First-principles data

Within HSE06 (partly with r2SCAN force constants) + T-matrix and Boltzmann transport, lithium replacing zinc in ZnInGaO$_4$ [R3m, #160] (modeled as ordered, q = -1 defects at 1E20/cm³, no phonon scattering by electrons or holes) (remark: the same calculation in r2SCAN missed its lab check on dopants that give free carriers; the defect's scattering is probably a little low; the real, disordered material conducts heat much less well) is found to have a c-axis lattice thermal conductivity κ$_L$ at 300 K of 16.8 W/m-K.
Within BEEF-vdW on rev-vdW-DF2 geometries, an ordered monolayer of the thiol C11H24OS (R-SH → RS* + ½ H2, R = 11-hydroxyundecyl) on pristine Au(111) (molecular coverage 3.92 nm⁻², 2 per periodic cell) (remark: not checked against measurements; without the metal adatoms that real thiolates bind; without the herringbone reconstruction) is found to have a ΔE$_{rxn}$ per molecule (vs uncoated surface + gas, negative if favourable) of -0.77 eV.
A surface Hf atom (bonded to 6 O, and to O of the adsorbate; 3.1 Å below the adsorbate-free surface's top heavy atom) beside the adsorbed product of the step O-H* + AlMe2(OiPr) → O-AlMe(OiPr)* + CH4 on OH-terminated amorphous HfO$_2$ (6.7 OH nm⁻²) (adsorption density 0.84 nm⁻²) was studied in r2SCAN ΔSCF on r2SCAN+rVV10 geometries (remark: its lab check passed, but had no case like this; one small patch, and a learned potential made the glass; its calibration, in a metal, may not carry over; the product may have lower forms; less sure for a transition metal in a compound), where its Hf 4f7/2 binding energy (referenced to the vacuum level of the adsorbate-free surface, calibrated to one measured line) equals 21.09 eV.
Within scalar-relativistic MP2, a single gas-phase pair of neutral Re and Ir atoms (most stable electronic state found within the spin-unrestricted approach) (remark: unlike r2SCAN's) is found to have a N$_α$ − N$_β$ at R = 1.8 Å of 0.00.
aqueous [Ca(C2H5O7P2)(H2O)6]⁻ (capped trigonal prismatic, singlet, ligand bound by 1 phosphoryl O, protonated at alcohol O and phosphoryl O; ligand, in any protonation state: 1-hydroxyethane-1,1-diphosphonate) was studied in B3LYP-D4/C-PCM with 12 explicit outer waters, where its mean length of the Ca–O bonds to the ligand's phosphoryl donors equals 2.285 Å, its average Ca–OH₂ bond length equals 2.482 Å, its no. of H-bonds donated to outer H₂O equals 10 and its number of solute–outer water hydrogen bonds with the solute as acceptor equals 9.
Within DFT-r2SCAN, an O atom (bonded to 2 Ga at 1.80 to 1.81 Å) in amorphous GaZnO_x (Ga/Zn = 2/1) (quenched sample no. 3, free of defects) (remark: such values missed their lab check; a learned potential made the glass) is found to have a C_Q(¹⁷O) of -6.52 MHz and an asymmetry parameter η of the electric field gradient tensor of 0.43.
Within r2SCAN molecular dynamics, one impact of a neutral 50 eV Ar atom on unsupported monolayer h-BN (incident at 75° from the normal, on a line that passes 1.75 Å from N at the top and 1.78 Å from B at the top, slab at 0 K) (remark: one trajectory, not a mean) is found to have a final KE of the retained atoms (t = 174 fs) of 2.04 eV, a final ΔE$_{pot}$ (t = 174 fs) of 2.17 eV and a final energy loss to the surrounding solid through damping after 174 fs of 0.25 eV.
An O atom (bonded to 1 In and 2 Ga at 1.82 to 2.38 Å) in non-crystalline In–Ga–Zn oxide with [In]:[Ga]:[Zn] = 2:3:1 (quenched sample no. 4, free of defects) was studied in DFT-r2SCAN (remark: such values missed their lab check; a learned potential made the glass), where its C_Q(¹⁷O) equals 5.41 MHz and its asymmetry parameter η of the electric field gradient tensor equals 0.47.